Simulation summary

We ran r²SCAN molecular dynamics on one impact of a neutral 5 eV F atom on amorphous InGaZnO4 (bare surface) (normally incident, aim offset 0.1 Å from the highest In atom, line passing O (at the top) at 1.69 Å and In (1.2 Å below the top) at 0.10 Å, slab 0 K) (remark: not checked against measurements; the total energy wasn't well conserved; one trajectory, not a mean; a learned potential made the glass) and found that its kinetic energy of the reflected fluorine atom is 0.58 eV and its fraction of incident energy retained by the reflected F is 11.5 %.